Calculated properties

PBEsol predicts that ScBi<sub>2</sub>AlO<sub>6</sub> [P2<sub>1</sub>/c, monoclinic] has a CBM effective mass of 0.57 m0.
rMS-RPBEl predicts that Al<sub>2</sub>AgCuSTe<sub>3</sub> [P1] has a CBM effective mass of 0.17 m0.
TASK predicts that HfK<sub>2</sub>H<sub>6</sub> [P-62m] has a CBM effective mass of 1.81 m0.
EV93 predicts that MgCd4S5 [R3m] has a CBM effective mass of 0.22 m0.
PBEsol predicts that CrKCs<sub>2</sub>Br<sub>6</sub> [Fm-3m] has a CBM effective mass of 0.85 m0.
rev-vdW-DF2 gives ordered MoSe<sub>0.5</sub>Te<sub>1.5</sub> [C2/m] (remark: doubtful) a CBM effective mass of 0.54 m0.
PBEsol predicts that ZnCa<sub>4</sub>O<sub>5</sub> [I4] has a CBM effective mass of 0.41 m0.
LDA predicts that a sheet of MgV2Cl6 [C2/m] (2 layers) (remark: not the ground state) has a CBM effective mass of 1.72 m0.
r2SCAN+D3(BJ)-ATM predicts that a sheet of AsS2 [C2] (2 layers) has a CBM effective mass of 1.32 m0.
PBEsol gives ordered PbS<sub>0.2</sub>Te<sub>0.8</sub> [Immm] (remark: doubtful) a CBM effective mass of 0.14 m0.
optB88-vdW predicts that Hf<sub>2</sub>CN<sub>4</sub> [P-3m1] has a CBM effective mass of 1.04 m0.
WC predicts that Be2SeTe [I-42d] has a CBM effective mass of 0.30 m0.
PBEsol gives GaYF<sub>6</sub> [Fm-3m] a CBM effective mass of 0.61 m0.
r2SCAN+rVV10 predicts that YLi<sub>2</sub>RbCl<sub>6</sub> [R-3] (remark: doubtful) has a CBM effective mass of 2.14 m0.
r2SCAN+SOC gives MgHg2SSe2 [Cmc21] a CBM effective mass of 0.10 m0.
r²SCAN predicts that GaAl4As3Sb2 [I-4m2] has a CBM effective mass of 0.17 m0.